DFT results

Task: estimate the r2SCAN meta-GGA result for La3Nb2N6 [I4/mmm].
Answer: incompressibility 165 GPa

Task: estimate the r2SCAN meta-GGA result for Sc5CSe4 [I4/m].
Answer: incompressibility 79 GPa

Task: estimate the r2SCAN meta-GGA result for MgZn4Ga2 [P-1].
Answer: incompressibility 61 GPa

Task: estimate the r2SCAN meta-GGA result for Y2Ni3RhGa4 [P-4m2].
Answer: incompressibility 127 GPa

Task: estimate the r2SCAN meta-GGA result for ZrIr6Si4 [P-6m2].
Answer: incompressibility 274 GPa

Q: What does r²SCAN+rVV10 give for C20H22CdN8O6 [P-1]?
A: The incompressibility is 14 GPa.

Task: estimate the r2SCAN meta-GGA result for Ca3Zn4Ga4 [Immm].
Answer: incompressibility 53 GPa

Task: estimate the r2SCAN meta-GGA result for Rb2SbB3O8 [P21/c].
Answer: incompressibility 60 GPa